First-principles data

MnFePt4Ga2 (P4/mmm), Al substituting for Fe, 1 in 4 by r2SCAN meta-GGA -> spin polarization ratio near the Fermi energy -31.75 %, maximum spin magnetic moment on a single atom 4.101 Bohr magnetons
Co2Pt3Ni(0001) slab (P-3m1), d_slab = 12.9 Å by r2SCAN meta-GGA (remark: doubtful) -> spin polarization ratio near the Fermi energy -60.39 %
cubic Laves phase NbCo2, Rh-for-Nb substitution (RhNb), 1 out of 8 by v2-sregTM -> spin polarization ratio near the Fermi energy -14.92 %, maximum spin magnetic moment on a single atom 1.323 Bohr magnetons
VTlF2 (R-3m), (11-20) surface, 8.2 Å film by r²SCAN+D3(BJ)-ATM -> spin polarization ratio near the Fermi energy 21.23 %, maximum spin magnetic moment on a single atom 2.422 Bohr magnetons
Mn4FePtNi4, film with its surfaces parallel to the (110) planes, ~9 Å thick, indexed on the ordered crystal's axes, outermost Mn replaced by Pd by GGA-PBEsol (remark: doubtful) -> spin polarization ratio near the Fermi energy -27.04 %
Ti2Co3Ni (R-3m), Mo-for-Ti substitution (MoTi), 1 out of 8 by r2SCAN meta-GGA -> spin polarization ratio near the Fermi energy -24.49 %, net spin magnetic moment per cell 14.68 Bohr magnetons, maximum spin magnetic moment on a single atom 1.643 Bohr magnetons
Ti6MoCo5 (C2/m), Al-for-Co substitution (AlCo) (site 2 of 3), 1 out of 15 by r²SCAN+rVV10 -> spin polarization ratio near the Fermi energy 52.54 %, maximum spin magnetic moment on a single atom 1.405 Bohr magnetons
NiAl2O4 (Fd-3m), Zn substituting for Al, 1 in 16 by r2SCAN meta-GGA -> spin polarization ratio near the Fermi energy -97.66 %, net spin magnetic moment per cell 17 Bohr magnetons
La2Mn3RhP4 (P-4m2), Cu substituting for Mn (site 3 of 3), 1 in 9 by mBEEF -> spin polarization ratio near the Fermi energy -5.69 %, maximum spin magnetic moment on a single atom 3.612 Bohr magnetons
cubic perovskite SrFeO3 (Pm-3m), P substituting for O, 1 in 24 by r²SCAN+rVV10 (remark: doubtful) -> spin polarization ratio near the Fermi energy -15.35 %
Mg2CeSi2 (P4/mmm), Sr-for-Ce substitution (SrCe), doped with 25% strontium by GGA-PBEsol -> spin polarization ratio near the Fermi energy 45.17 %, net spin magnetic moment per cell 2.182 Bohr magnetons, maximum spin magnetic moment on a single atom 0.701 Bohr magnetons
Eu2PI (R-3m) by GGA-PBEsol -> spin polarization ratio near the Fermi energy 97.10 %, maximum spin magnetic moment on a single atom 6.769 Bohr magnetons
MoFe2Pt3(110) slab (P4/mmm), d_slab = 3.8 Å by DFT-LDA -> spin polarization ratio near the Fermi energy -35.28 %, maximum spin magnetic moment on a single atom 3.099 Bohr magnetons
Sc5Co4Ga (P4/mmm) by rev-vdW-DF2 (remark: doubtful) -> spin polarization ratio near the Fermi energy 22.02 %
triiron aluminide (Immm) by GGA-PBEsol (remark: doubtful) -> spin polarization ratio near the Fermi energy -18.15 %
Rh3Co4 (R-3m), (11-20) surface, 6.5 Å film by GGA-PBEsol (remark: doubtful) -> spin polarization ratio near the Fermi energy -24.01 %
CoNi3Al4 (Pmmm), Li-for-Ni substitution (LiNi) (site 2 of 2), 1 out of 12 by HSE03 -> spin polarization ratio near the Fermi energy -9.17 %, maximum spin magnetic moment on a single atom 1.487 Bohr magnetons
CoNi3Cu2, film with its surfaces parallel to the (0001) planes, approx. thickness 12 Å, Pt instead of the outermost Ni by MGGAC (remark: doubtful) -> spin polarization ratio near the Fermi energy -57.33 %
TiAu5Zn4 (P4/mmm) by GGA-PBEsol -> spin polarization ratio near the Fermi energy 5.26 %
FePt3 (P63/mmc) by r²SCAN+rVV10 (remark: doubtful) -> spin polarization ratio near the Fermi energy -18.82 %
Sr4TiCoO8 (Cmmm) by r2SCAN meta-GGA (remark: doubtful: the run may have ended in a false, metastable or unconverged electronic or spin state) -> spin polarization ratio near the Fermi energy -88.73 %, maximum spin magnetic moment on a single atom 0.709 Bohr magnetons
Fe5Ni6Ge(001) slab (Immm), d_slab = 5.2 Å by HSE06 hybrid DFT (remark: doubtful) -> spin polarization ratio near the Fermi energy 20.52 %
Fe5Co2Pt2Ni(110) slab (P4mm), d_slab = 7.6 Å by r2SCAN meta-GGA (remark: doubtful) -> spin polarization ratio near the Fermi energy -57.97 %
RhNi3(111) slab (Pm-3m), d_slab = 8.2 Å by rVV10 -> spin polarization ratio near the Fermi energy -60.45 %, maximum spin magnetic moment on a single atom 0.851 Bohr magnetons, magneto-crystalline anisotropy energy per atom (positive values indicate an easy axis) -0.045 meV/atom, magnetocrystalline anisotropy energy per unit film area (positive for an easy axis) -0.497 mJ/m², m_L (most magnetic element) 0.064 Bohr magnetons
PtAu2 (I4/mmm), Fe-for-Pt substitution (FePt), 1 out of 9 by BLYP -> spin polarization ratio near the Fermi energy -21.70 %, maximum spin magnetic moment on a single atom 3.317 Bohr magnetons
L21 CeCu2In, Fe-for-Cu substitution (FeCu), 1 out of 16 by GGA-PBEsol (remark: doubtful) -> spin polarization ratio near the Fermi energy -25.82 %, net spin magnetic moment per cell 0.149 Bohr magnetons
HfTiV2Se8, neutral Hf on the vanadium site (Hf_V) in a sheet, 36-site supercell by BEEF-vdW (remark: doubtful) -> spin polarization ratio near the Fermi energy 47.52 %, net spin magnetic moment per cell 6.031 Bohr magnetons, maximum spin magnetic moment on a single atom 1.202 Bohr magnetons
ScZrCo2 (Fm-3m) by HSE06 hybrid DFT -> spin polarization ratio near the Fermi energy 28.56 %
Ru2CoCu2Al5 (P4mm), Ni substituting for Co, 1 in 4 by r²SCAN+rVV10 -> spin polarization ratio near the Fermi energy 0.29 %, maximum spin magnetic moment on a single atom 0.855 Bohr magnetons
TiAu2 (I4/mmm) by N12 (remark: doubtful: the run may have ended in a false, metastable or unconverged electronic or spin state) -> spin polarization ratio near the Fermi energy 0.78 %, maximum spin magnetic moment on a single atom 0.014 Bohr magnetons
manganese tetraboride(010) slab (Pnnm), d_slab = 16.0 Å by r2SCAN meta-GGA (remark: doubtful) -> spin polarization ratio near the Fermi energy 3.30 %
Pd2NiAu (P4/mmm), Li-for-Au substitution (LiAu), 1 out of 8 by r2SCAN meta-GGA (remark: doubtful: the average over energy may be far from the value at the Fermi level itself, and can even change the other way) -> spin polarization ratio near the Fermi energy -61.20 %